Computed values

compound	symmetry	method	total magnetic moment per atom [μB/atom]
LaRuIrSi2	P4/nmm	r2SCAN	0.00
As2 S2 Zn3	I4$_{1}$/amd, tetragonal	r2SCAN+rVV10	0.00
La5Se2S5	C2/m	r2SCAN	0.00
Te20 Zr19	Pm, monoclinic	r2SCAN	0.00